{"compound": "HfSeTe", "space_group": "P6_3mc", "method": "r2SCAN+D3(BJ)", "frequency of the lowest Γ-point optical mode (negative values denote imaginary frequencies) [cm⁻¹]": 14.61}
{"compound": "TiSiO4", "space_group": "I-4m2", "method": "rigid-ion Morse (force field)", "frequency of the lowest Γ-point optical mode (negative values denote imaginary frequencies) [cm⁻¹]": 249.6}
{"compound": "SrIn2SnO6", "space_group": "R3", "system": "on the lattice of CaIn2SnO6", "method": "DFT (PBEsol)", "frequency of the lowest Γ-point optical mode (negative values denote imaginary frequencies) [cm⁻¹]": 120.7, "mean high-frequency relative permittivity": 4.486, "mean long-wavelength refractive index": 2.118, "optical anisotropy Δn (ne − no)": -0.048}
{"compound": "BeCdSe2", "space_group": "Pmn21", "method": "DFT (PBEsol)", "frequency of the lowest Γ-point optical mode (negative values denote imaginary frequencies) [cm⁻¹]": 38.27, "mean high-frequency relative permittivity": 7.013, "mean long-wavelength refractive index": 2.648}